DFT results

Compound  System  Method  Remark  d(C–H) [angstrom]  Vertical position with respect to the top non-H surface atom prior to adsorption [angstrom]
α-cristobalite SiO₂(101) surface with 4.9 single silanol groups per nm²  C atom (in C12H34N4Zr; bonded to 3 H and C; C-C 1.52 Å) of reacted Zr(NEtMe)4 (turned into C12H34N4Zr (with H2 from the slab, on O)), at a coverage of 0.61/nm²  r²SCAN+rVV10  other products may be lower  1.09  2.9